L12 CrPt3 ((110) biaxial strain, ε = +0.75%) was studied in PBEsol, where its magnetization M equals 0.7 μB per atom. In experiments on unstrained CrPt3 (Cu3Au type, Pm-3m), the saturation moment per atom is 0.545 μB (0 K, ordered state).

TaCuGe in P6_3/mmc was studied in PET-OMat-S (machine-learned potential), where its elastic stiffness c44 equals 82.57 GPa, its Poisson's ratio (Voigt–Reuss–Hill average) equals 0.344, its speed of sound (longitudinal, polycrystalline) equals 4.427 km s⁻¹, its vt (polycrystal) equals 2.157 km s⁻¹ and its Debye temperature (elastic) equals 292.7 K.

Hf3V2CN4 in P3m1 (on the lattice of Nb3V2CN4) was studied in HSE06 (remark: doubtful), where its maximum site-projected spin moment equals 0.648 μ_B.

Within PBEsol, Zr4N3 in I4/mmm is found to have an elastic stiffness c33 of 390.7 GPa, an elastic stiffness c44 of 120.8 GPa, a Poisson's ratio (Voigt–Reuss–Hill average) of 0.293, a speed of sound (longitudinal, polycrystalline) of 7.129 km s⁻¹, a vt (polycrystal) of 3.857 km s⁻¹ and a Debye temperature (elastic) of 537.7 K.

NaFeO6Cl in P312 was studied in PBEsol (remark: without LO-TO splitting), where its maximum zone-center phonon frequency (no LO-TO splitting) equals 784 cm-1.

Within optB88-vdW, Ba4PdP in P2/m is found to have a calculated VBM–CBM gap of 0.0 eV.

Mg2OS in Pmmn was studied in HSE06+BSE, where its RI at 589 nm (incl. excitons) equals 2.285.

Within LDA (VWN), Th2NAsO in P3m1 (+1.5% biaxial strain in the (0001) plane) is found to have a calculated Eg^dir of 1.072 eV.

Within HISS, Li2CdSnTeSe3 in Cm (remark: doubtful) is found to have a direction-averaged hole mass mh (harmonic mean) of 0.483 m0.

Within PBEsol+DMFT, Cd3HgMn2Te6 in P3m1 (at the lattice parameters of Cd3HgZn2Te6) is found to have a maximum dynamically screened moment of a d shell in the paramagnetic state of 4.817 μ_B and a largest equal-time local magnetic moment of any d shell of 4.837 μ_B.

Within HSE06, MnCo2Sn4 in R-3m is found to have an E_form of 0.5 eV per atom.

Within r2SCAN+D3(BJ), InSbS3 in Cmc2_1 is found to have a minimum optical phonon frequency ω_min at the Γ point (imaginary modes negative) of 29.86 cm-1.

wurtzite BN (shear strain of +3.38% between the [1-100] and [11-20] directions) was studied in optPBE-vdW, where its minimum optical phonon frequency ω_min at the Γ point (imaginary modes negative) equals 472.0 cm-1.

Within PBEsol on HSE06 bands + spin-orbit coupling, ScAlN2 in R-3m ((0001) biaxial strain, ε = +1%) (remark: doubtful) is found to have a Tr(μh)/3 at T = 300 K of 349.1 cm²/Vs, a mean in-plane hole mobility at 300 K (plane of strain) of 211.2 cm²/Vs and an out-of-plane hole mobility at 300 K (normal to the strain plane) of 624.8 cm²/Vs.

Within LAK, Rb4GaBr5 in I4 is found to have a CBM effective mass of 0.76 m0.

Within r2SCAN+D3(BJ)+SOC, NbRuN2 in Pmc2_1 is found to have a calculated VBM–CBM gap of 0.0 eV.

AgCuZnSiTe2Se2 in P1 was studied in HISS, where its speed of sound (longitudinal, polycrystalline) equals 3.959 km s⁻¹, its vt (polycrystal) equals 2.067 km s⁻¹ and its Debye temperature (elastic) equals 234.4 K.

Within PBEsol, ScSb3Ga4O12 in P2 is found to have an atomic volume of 13 Å^3/atom.

Within PBEsol, Ni10SnGe in C2/m is found to have a DOS within ~0.4 eV of EF of 1.302 states/eV per atom, a spin polarization ratio near the Fermi energy of -16.62 %, a G_VRH of 74.71 GPa, a Young's modulus E in the Hill approximation of 200.3 GPa, a frequency of the highest optical mode at Γ in the computed cell of 304.5 cm-1 and a maximum site-projected spin moment of 0.193 μ_B.

Within MGGAC, SiGe in P2_1 (uniaxial [100] strain of -3%) is found to have a calculated Eg^dir of 1.656 eV.

BeCd3SeTe3 in P3m1 was studied in PBEsol, where its atomic volume equals 30 Å^3/atom.

Ba3FeBi2O9 in P-3m1 (3 GPa) was studied in PBEsol+DMFT, where its maximum dynamically screened moment of a d shell in the paramagnetic state equals 4.430 μ_B and its largest equal-time local magnetic moment of any d shell equals 4.497 μ_B.

Within vdW-DF-C09, cubic BaSi2 ((001) biaxial strain, ε = +2.4%) is found to have a minimum optical phonon frequency ω_min at the Γ point (imaginary modes negative) of 52.91 cm-1.

Within r2SCAN, Mg2B2C in C2/m is found to have an atomic volume of 13 Å^3/atom.